When the reaction (CH3)3CNH2* → (CH3)3CNH* + H* on Mo(110) precovered with 2.3 acac per nm² (1.75 nm² cell, acac: acetylacetonate) is calculated with harmonic transition-state theory on r2SCAN+rVV10//rev-vdW-DF2 (remark: the same calculation in rev-vdW-DF2 missed its lab check on clean surfaces' barriers; the layer has a lower arrangement that the search missed; the barrier may be too high, as the path starts above the reactants' lowest state; any barrier to entering the layer is left out; may be too fast, as any rise to the separated fragments isn't counted), the log10 of the reactive sticking coefficient at 300 °C, neglecting site blocking by the layer is -4.1.
We ran harmonic transition-state theory on rev-vdW-DF2 on the reaction ScCl3* → ScCl2* + Cl* on Al/Sc-terminated Al3Sc(111) precovered with 8.6 CH3 per nm² (1.16 nm² cell) (remark: this method missed its lab check on clean surfaces' barriers; any barrier to entering the layer is left out; only an estimate, as no saddle converged; may be too fast, as any rise to the separated fragments isn't counted) and found that its log10 of the reactive sticking coefficient at 300 °C, neglecting site blocking by the layer is -7.4.
We ran harmonic transition-state theory on r2SCAN+rVV10//rev-vdW-DF2 on the reaction Al(CH3)2Cl* → Al(CH3)2* + Cl* on Al-terminated θ-CuAl2(001) precovered with 2.2 hfac per nm² (1.83 nm² cell, hfac: hexafluoroacetylacetonate) (remark: the same calculation in rev-vdW-DF2 missed its lab check on clean surfaces' barriers; the layer has a lower arrangement that the search missed; the surface itself rearranges; counts from the reactant's rearranged layer; the top may be too high, as its layer is in a higher form than the reactant's; the search may have missed a lower arrangement of the layer; any barrier to entering the layer is left out; may be too fast, as any rise to the separated fragments isn't counted) and found that its log10 of the reactive sticking coefficient at 300 °C, neglecting site blocking by the layer is -0.3.
We ran harmonic transition-state theory on rev-vdW-DF2 on the reaction (CH3)2NNH2* → N(CH3)2* + NH2* on Ru(0001) precovered with 1.9 (MeCp) per nm² (periodic surface cell of 1.59 square nanometres) (remark: this method missed its lab check on clean surfaces' barriers; any barrier to entering the layer is left out; may be too fast, as any rise to the separated fragments isn't counted) and found that its log10 of the reactive sticking coefficient at 300 °C, neglecting site blocking by the layer is 0.0.
We ran harmonic transition-state theory on rev-vdW-DF2 on RhCl(CO)$_2$(ads) → Rh(CO)$_2$(ads) + Cl(ads) on Rh(211) at a Cl precoverage of 5.6 nm⁻² (periodic surface cell of 1.07 square nanometres) (remark: this method missed its lab check on clean surfaces' barriers; any barrier to entering the layer is left out; no saddle, and the path may rise further; may be too fast, as any rise to the separated fragments isn't counted) and found that its log10 of the reactive sticking coefficient at 300 °C, neglecting site blocking by the layer is 0.0.
When CH$_3$OH(ads) → CH$_2$OH(ads) + H(ads) on acetylacetonate-covered Ir(111) (1.9 ligands/nm²) (1.61 nm² cell, acac: acetylacetonate) is calculated with harmonic transition-state theory on r2SCAN+rVV10//rev-vdW-DF2 (remark: the same calculation in rev-vdW-DF2 missed its lab check on clean surfaces' barriers; any barrier to entering the layer is left out), the log10 of the reactive sticking coefficient at 300 °C, neglecting site blocking by the layer is -0.8.
We ran harmonic transition-state theory on r2SCAN+rVV10//rev-vdW-DF2 on bond scission in SiH$_3$N(CH$_3$)$_2$* to give N(CH$_3$)$_2$* and SiH$_3$* on Si-terminated NbSi$_2$(10-12) with a pre-existing Cl adlayer of 9.1 atoms per nm² (periodic surface cell of 1.53 square nanometres) (remark: the same calculation in rev-vdW-DF2 missed its lab check on clean surfaces' barriers; the layer has a lower arrangement that the search missed; the surface itself rearranges; the layer rearranges into a higher form than its reference, and a lower one may exist; the search may have missed a lower arrangement of the layer; may include a further rebuilding of the surface; may be too fast, as any rise to the separated fragments isn't counted) and found that its log10 of the reactive sticking coefficient at 300 °C, neglecting site blocking by the layer is -14.1.
We ran harmonic transition-state theory on r2SCAN+rVV10//rev-vdW-DF2 on H$_2$O* ⟶ OH* + H* on a 7.6 nm⁻² O-precovered, Si-terminated PtSi(011) surface (b < a < c) (periodic surface cell of 1.58 square nanometres) (remark: the same calculation in rev-vdW-DF2 missed its lab check on clean surfaces' barriers; the layer has a lower arrangement that the search missed; the surface itself rearranges; counts from the reactant's rearranged layer; may include a further rebuilding of the surface; any barrier to entering the layer is left out; may be too fast, as any rise to the separated fragments isn't counted) and found that its log10 of the reactive sticking coefficient at 300 °C, neglecting site blocking by the layer is -0.1.
We ran harmonic transition-state theory on optB88-vdW//rev-vdW-DF2 on the reaction RuCp2* → Ru(Cp)* + (Cp)* on Al-terminated RuAl(100) precovered with 16.1 H per nm² (periodic surface cell of 1.61 square nanometres) (remark: the same calculation in rev-vdW-DF2 missed its lab check on clean surfaces' barriers; any barrier to entering the layer is left out; the saddle is mainly another motion than the bond's breaking; may be too fast, as any rise to the separated fragments isn't counted) and found that its log10 of the reactive sticking coefficient at 300 °C, neglecting site blocking by the layer is 0.0.
When the reaction CoCp2* → Co(cyclo[CCHCHCHCH])(Cp)* + H* on Co/Si-terminated CoSi(100) precovered with 5.1 CH3 per nm² (periodic surface cell of 1.56 square nanometres) is calculated with harmonic transition-state theory on optB88-vdW//rev-vdW-DF2 (remark: the same calculation in rev-vdW-DF2 missed its lab check on clean surfaces' barriers; any barrier to entering the layer is left out; may be too fast, as any rise to the separated fragments isn't counted), the log10 of the reactive sticking coefficient at 300 °C, neglecting site blocking by the layer is 0.0.
We ran harmonic transition-state theory on rev-vdW-DF2 on the reaction Ni(CH2CHCH2)(Cp)* → Ni(CH2CHCH)(Cp)* + H* on Ni/Si-terminated NiSi(111) precovered with 5.2 Cl per nm² (1.16 nm² cell) (remark: this method missed its lab check on clean surfaces' barriers; the layer rearranges into a higher form than its reference, and a lower one may exist; the search may have missed a lower arrangement of the layer; the barrier may be too low, as DFT didn't follow the whole path; any barrier to entering the layer is left out; may be too fast, as any rise to the separated fragments isn't counted) and found that its log10 of the reactive sticking coefficient at 300 °C, neglecting site blocking by the layer is -4.7.
When NiCl$_2$* → NiCl* + Cl* on Si-terminated NiSi$_2$(111) with 8.7 Cl nm⁻² preadsorbed (periodic surface cell of 1.15 square nanometres) is calculated with harmonic transition-state theory on RPBE//rev-vdW-DF2 (remark: the saddle has no imaginary mode on a rigid slab; the surface itself rearranges; any barrier to entering the layer is left out), the log10 of the reactive sticking coefficient at 300 °C, neglecting site blocking by the layer is -21.5.
When the reaction Mo(PF$_3$)$_6$* → Mo(PF$_3$)$_5$* + PF$_3$* on Si-terminated tetragonal MoSi$_2$(112) precovered with 3.6 I per nm² (periodic surface cell of 1.65 square nanometres) is calculated with harmonic transition-state theory on RPBE//rev-vdW-DF2 (remark: the surface itself rearranges; only an estimate, as no saddle converged; may be too fast, as any rise to the separated fragments isn't counted), the log10 of the reactive sticking coefficient at 300 °C, neglecting site blocking by the layer is -56.9.
We ran harmonic transition-state theory on optB88-vdW//rev-vdW-DF2 on the reaction Ni(CH2CHCH2)(Cp)* → Ni(CH2CCH2)(Cp)* + H* on Ni-terminated δ-Ni2Si(100) (axes b < a < c) precovered with 2.9 N(CH3)2 per nm² (periodic surface cell of 1.05 square nanometres) (remark: the same calculation in rev-vdW-DF2 missed its lab check on clean surfaces' barriers; the layer rearranges into a higher form than its reference, and a lower one may exist; may be too fast, as any rise to the separated fragments isn't counted) and found that its log10 of the reactive sticking coefficient at 300 °C, neglecting site blocking by the layer is -5.1.
When the TiSi$_2$(111) surface reaction SiH$_2$I$_2$* → SiHI$_2$* + H* (C54 structure, Si-terminated slab, 10.3 at./nm² of preadsorbed Cl) (periodic surface cell of 1.36 square nanometres) is calculated with harmonic transition-state theory on r2SCAN+rVV10//rev-vdW-DF2 (remark: the same calculation in rev-vdW-DF2 missed its lab check on clean surfaces' barriers; the layer has a lower arrangement that the search missed; the surface itself rearranges; counts from the reactant's rearranged layer; may include a further rebuilding of the surface; the barrier may be too low, as DFT didn't follow the whole path), the log10 of the reactive sticking coefficient at 300 °C, neglecting site blocking by the layer is -13.6.
We ran harmonic transition-state theory on RPBE//rev-vdW-DF2 on the reaction Al(CH3)2Cl* → Al(CH3)Cl* + CH3* on Al-terminated γ-TiAl(110) precovered with 6.6 I per nm² (1.37 nm² cell) (remark: the saddle has no imaginary mode on a rigid slab; the surface itself rearranges; the layer rearranges into a higher form than its reference, and a lower one may exist; may include a further rebuilding of the surface; may be too fast, as any rise to the separated fragments isn't counted) and found that its log10 of the reactive sticking coefficient at 300 °C, neglecting site blocking by the layer is -35.0.
When the RhCl(CO)$_2$* → Rh(CO)$_2$* + Cl* step on RhSi(011) with Si termination, MnP prototype, axes b < a < c, and 7.6 I per nm² preadsorbed (periodic surface cell of 1.58 square nanometres) is calculated with harmonic transition-state theory on optB88-vdW//rev-vdW-DF2 (remark: the same calculation in rev-vdW-DF2 missed its lab check on clean surfaces' barriers; any barrier to entering the layer is left out; the saddle is mainly another motion than the bond's breaking; may be too fast, as any rise to the separated fragments isn't counted), the log10 of the reactive sticking coefficient at 300 °C, neglecting site blocking by the layer is -3.8.
When the Si$_3$H$_8$* → SiH$_3$SiH$_2$SiH$_2$* + H* step on Si-terminated TaSi$_2$(10-12) at a N(CH$_3$)$_2$ precoverage of 3.9 nm⁻² (periodic surface cell of 1.53 square nanometres) is calculated with harmonic transition-state theory on r2SCAN+rVV10//rev-vdW-DF2 (remark: the same calculation in rev-vdW-DF2 missed its lab check on clean surfaces' barriers; the surface itself rearranges; the layer rearranges into a higher form than its reference, and a lower one may exist; any barrier to entering the layer is left out), the log10 of the reactive sticking coefficient at 300 °C, neglecting site blocking by the layer is -5.2.
When the reaction Si2H6* → SiH3SiH2* + H* on Si-terminated tetragonal WSi2(112) precovered with 16.9 F per nm² (1.24 nm² cell) is calculated with harmonic transition-state theory on optB88-vdW//rev-vdW-DF2 (remark: the same calculation in rev-vdW-DF2 missed its lab check on clean surfaces' barriers; the layer has a lower arrangement that the search missed; the surface itself rearranges; counts from the reactant's rearranged layer; the top may be too high, as its layer is in a higher form than the reactant's; may include a further rebuilding of the surface), the log10 of the reactive sticking coefficient at 300 °C, neglecting site blocking by the layer is -13.8.